Computed values

According to r2SCAN, the Al_Zr^0 defect (site 2 of 2) in Zr4AlC2Sb in P-6m2, hexagonal (32-atom simulation cell) has an average outward movement of the atoms coordinating the defect site of -0.015 Å and a maximum host-atom displacement Δr_max of 0.235 Å.
At the r2SCAN level, the Sc_In^0 defect in ScZr9In2 in P4/mmm, tetragonal (24-atom simulation cell) shows an average outward movement of the atoms coordinating the defect site of 0.008 Å and a maximum host-atom displacement Δr_max of 0.045 Å.
According to r2SCAN, the V_Ga^0 defect (site 2 of 5) in Y3TiGa12 in P4/mmm, tetragonal (32-atom simulation cell) has an average outward movement of the atoms coordinating the defect site of -0.111 Å and a maximum host-atom displacement Δr_max of 0.561 Å.
At the r2SCAN level, a neutral Sn-on-Pd antisite (next to 3 Sn and 6 Y) in YPdSn in P31m (27-atom cell) shows an average outward movement of the atoms coordinating the defect site of 0.109 Å and a maximum host-atom displacement Δr_max of 0.133 Å.
At the r2SCAN level, the V_Sb^0 defect in Ga4PAs2Sb in Pm, monoclinic (32-atom simulation cell) shows an average outward movement of the atoms coordinating the defect site of -0.276 Å and a maximum host-atom displacement Δr_max of 0.653 Å.
At the r2SCAN level, a neutral Se vacancy (site 4 of 7) in Mg2Cd4ZnSe7 in R3m (42-atom cell) shows an average outward movement of the atoms coordinating the defect site of -0.360 Å and a maximum host-atom displacement Δr_max of 0.573 Å.
According to r2SCAN, the V_Se^0 defect (site 3 of 5) in Cd4Hg2Se5Te in Cm, monoclinic (36-atom simulation cell) has an average outward movement of the atoms coordinating the defect site of -0.121 Å and a maximum host-atom displacement Δr_max of 2.091 Å.
At the r2SCAN level, the V_Sr^0 defect (9-fold site) in Sr8PtBi5 in I-4, tetragonal (28-atom simulation cell) shows an average outward movement of the atoms coordinating the defect site of 0.019 Å and a maximum host-atom displacement Δr_max of 1.829 Å.
According to r2SCAN, the Sb_In^0 defect (next to 4 Sb) in In2Al2AsSb3 in P3m1, trigonal (32-atom simulation cell) has an average outward movement of the atoms coordinating the defect site of 0.140 Å and a maximum host-atom displacement Δr_max of 0.192 Å.
At the r2SCAN level, the V_Al^0 defect (2-fold site) in CoAl3 in P42/mnm, tetragonal (32-atom simulation cell) shows an average outward movement of the atoms coordinating the defect site of 0.140 Å and a maximum host-atom displacement Δr_max of 0.214 Å.
At the r2SCAN level, a neutral Cs vacancy in Cs2MgCrH6 in P-3m1 (30-atom cell) shows an average outward movement of the atoms coordinating the defect site of 0.049 Å and a maximum host-atom displacement Δr_max of 0.140 Å.
At the r2SCAN level, the V_Rh^0 defect in Rh3Pt in Pm-3m, cubic (32-atom simulation cell) shows an average outward movement of the atoms coordinating the defect site of -0.028 Å and a maximum host-atom displacement Δr_max of 0.049 Å.
According to r2SCAN, the In_Al^0 defect (site 2 of 2) in ordered In0.5Al0.5N in R3m, rhombohedral (32-atom simulation cell) has an average outward movement of the atoms coordinating the defect site of 0.178 Å and a maximum host-atom displacement Δr_max of 0.224 Å.
At the r2SCAN level, the Mo_Ti^0 defect in Zr2TiMoC4 in R3m, rhombohedral (32-atom simulation cell) shows an average outward movement of the atoms coordinating the defect site of 0.011 Å and a maximum host-atom displacement Δr_max of 0.161 Å.
According to r2SCAN, the V_S^0 defect (site 2 of 2) in Y4SiSeS2 in P2/m, monoclinic (32-atom simulation cell) has an average outward movement of the atoms coordinating the defect site of 0.024 Å and a maximum host-atom displacement Δr_max of 0.036 Å.
According to HSE06, a neutral O vacancy (site 1 of 6) in ScZn3GaO6 in R3m (33-atom cell) has an average outward movement of the atoms coordinating the defect site of -0.116 Å and a maximum host-atom displacement Δr_max of 0.117 Å.